Fe3Ni4Zn (P4/mmm); DFT (r2SCAN); density ρ: 8.56 g/cm^3; ΔE vs. competing phases: 27 meV per atom; cohesive energy of the solid: 4.38 eV atom⁻¹; Fermi-level density of states: 0.52 per eV per atom
LiBe4N3 (P3m1); hybrid DFT (HSE06); calculated energy gap: 3.60 eV
Mn13Si11N24 (P-4); DFT (r2SCAN); calculated energy gap: 0.00 eV
SrCaTiO4 (P4/nmm); r2SCAN+rVV10; heat of formation: -3.41 eV atom⁻¹